reduced-density amorphous InGaZnO4 (ρ = 5.53 g cm⁻³), O atom (bonded to 2 In and 2 Zn; 2.90 Å from the defect) at interstitial H (charge +1; as a hydroxyl; nearest metals Ga at 2.4 Å, In at 2.7 Å, Ga at 2.8 Å, Zn at 2.9 Å and Ga at 2.9 Å) by DFT-r2SCAN (remark: such values missed their lab check; a learned potential made the glass) => electric quadrupole coupling constant C_Q of the O-17 nucleus -4.13 MHz, electric field gradient asymmetry parameter 0.29